{"formula": "(001)-oriented rock salt MnO surface", "sg": "Fm3̄m, #225", "case": "13.3 Å thick", "xc": "DFT (PBEsol)", "remark": "not the ground state; doubtful: it includes the strain energy of another functional's geometry", "surface energy [J/m2]": 0.80}
{"formula": "(110)-oriented zinc blende BP surface", "sg": "F4̄3m, #216", "case": "4.8 Å thick", "xc": "DFT (PBEsol)", "surface energy [J/m2]": 2.21}
{"formula": "AlSb", "sg": "F-43m", "case": "(110) surface, 6.6 Å film", "xc": "PBEsol+D3", "remark": "doubtful: it includes the strain energy of another functional's geometry", "surface energy [J/m2]": 0.81}
{"formula": "(101̄0)-oriented epsilon-TaN surface", "sg": "P6̄2m, #189", "case": "15.1 Å thick", "xc": "PW91", "remark": "doubtful: it includes the strain energy of another functional's geometry", "surface energy [J/m2]": 3.41}
{"formula": "(001)-oriented Na₃SbS₄ surface", "sg": "I4̄3m, #217", "case": "17.8 Å thick", "xc": "DFT (PBEsol)", "surface energy [J/m2]": 0.26}
{"formula": "(112̄0)-oriented TaNbC₂ surface", "sg": "P6̄m2, #187", "case": "6.0 Å thick", "xc": "DFT-LDA", "surface energy [J/m2]": 2.93}
{"formula": "(0001)-oriented hexagonal GeO₂ surface", "case": "11.5 Å thick", "xc": "DFT (PBE)", "surface energy [J/m2]": 0.42}
{"formula": "Pd", "sg": "Fm-3m", "case": "(001) surface, 3.9 Å film", "xc": "BLYP", "remark": "doubtful: it includes the strain energy of another functional's geometry", "surface energy [J/m2]": 0.96, "expt.": "Pd (fcc, Fm-3m): mean surface energy 2.1 J/m²"}
{"formula": "Fe2Ni3", "sg": "C2/m", "case": "(100) surface, 3.6 Å film", "xc": "DFT (PBEsol)", "remark": "doubtful: it includes the strain energy of another functional's geometry", "surface energy [J/m2]": 2.99}
{"formula": "(010)-oriented SrCl₂ surface", "sg": "Pnnm, #58", "case": "6.6 Å thick", "xc": "PET-OMAD-S (machine-learned potential)", "surface energy [J/m2]": 0.25}
{"formula": "(010)-oriented BaAg₂SnS₄ surface", "sg": "I222, #23", "case": "7.1 Å thick", "xc": "WC", "remark": "doubtful: it includes the strain energy of another functional's geometry", "surface energy [J/m2]": 0.28}
{"formula": "(010)-oriented AlB₂N₃ surface", "sg": "Cc, #9", "case": "12.1 Å thick", "xc": "DFT-LDA", "remark": "doubtful: it includes the strain energy of another functional's geometry", "surface energy [J/m2]": 2.36}